Simulation summary

With r2SCAN+rVV10, we obtain for BiLa3O6 (R-3) a total magnetic moment per atom of 0.0 μB/atom.

Calculations on As2Ga2HgIn2P6Sn2Zn (P1) with DD-RSH-CAM with spin-orbit coupling yield a calculated band-gap energy of 1.2 eV.

Calculations on Sc23RhTe12S24 (Pmm2) with HSEsol yield an atomic volume of 24 A^3/atom.

With r²SCAN, we obtain for Hf3Zr3Ta2O6N2S8 (P1) a bulk modulus K of 152 GPa.